{"compound": "Ga₂AlP₂As", "space_group": "No. 164", "method": "PET-OMat-S (machine-learned potential)", "remark": "without LO-TO splitting", "ω_max(Γ) [cm-1]": 251}